a shorted capacitor of wurtzite ZnO (0001) between Re(0001) electrodes, 8 cation planes thick, hcp Re strained to fit the film, single domain | LDA on r2SCAN+rVV10 geometries (remark: the same calculation in r2SCAN+rVV10 missed its lab check; an interface reacted; a band edge is near the Fermi level in r2SCAN+rVV10, so carriers may spill into the film; includes any change in the interface's bonding) | switching-induced shift of the electron injection barrier (P away from minus toward the electrode): -0.69 eV